{"formula": "ordered BaAs0.25P2.75", "sg": "#1", "xc": "DFT-LDA", "remark": "doubtful: it includes the strain energy of another functional's geometry", "formation energy referenced to the P21/c phases of BaP3 and BaAs3 [meV atom⁻¹]": 2.052}